First-principles data

When a neutral K interstitial in K2SnTeO6 (R3) (40-atom cell, from the pure elements) is calculated with DFT-PBEsol, the defect formation enthalpy ΔH$_{f}$ is -0.27 eV.
We ran DFT-HSE06 on neutral $\mathrm{V_{O}}$ (site 2 of 4) in triclinic Ge$_{3}$PO$_{4}$F$_{3}$ (P1, triclinic) (33-atom cell, from the pure elements) and found that its defect formation enthalpy ΔH$_{f}$ is 4.12 eV.
We ran WC on a neutral O vacancy (next to 1 Al and 1 Hf) in Sr3HfAl2O9 (P-3m1) (45-atom cell, from the pure elements) (remark: doubtful: it includes the strain energy of another functional's geometry) and found that its defect formation enthalpy ΔH$_{f}$ is 0.63 eV.
When neutral $\mathrm{v_{N}}$ (site 4 of 4) in triclinic Zr$_{4}$VCN$_{4}$ (P1, triclinic) (30-atom cell, from the pure elements) is calculated with DFT-PBEsol, the defect formation enthalpy ΔH$_{f}$ is 3.34 eV.
We ran DFT-PBEsol on neutral $\mathrm{V_{Sn}}$ (site 2 of 2) in orthorhombic Ni$_{3}$Ag$_{3}$Sn$_{2}$ intermetallic (Pmm2, orthorhombic) (32-atom cell, from the pure elements) and found that its defect formation enthalpy ΔH$_{f}$ is 2.00 eV.
When neutral $\mathrm{Se_{Bi}}$ in tetragonal MnBi$_{2}$Se$_{4}$ (manganese bismuth selenide) (I4$_{1}$/amd, tetragonal) (28-atom cell, from the pure elements) is calculated with DFT-PBEsol, the defect formation enthalpy ΔH$_{f}$ is 2.00 eV.
When a neutral Ge interstitial in Ba5Ge2Bi (I4/mcm) (32-atom cell, from the pure elements) is calculated with r2SCAN+SOC (remark: doubtful: it includes the strain energy of another functional's geometry), the defect formation enthalpy ΔH$_{f}$ is 0.07 eV.
When neutral $\mathrm{Te_{i}}$ in rhombohedral Cd$_{4}$HgZnTe$_{6}$ (cadmium mercury zinc telluride) (R3, rhombohedral) (24-atom cell, from the pure elements) is calculated with DFT (LDA) (remark: doubtful: it includes the strain energy of another functional's geometry), the defect formation enthalpy ΔH$_{f}$ is 1.26 eV.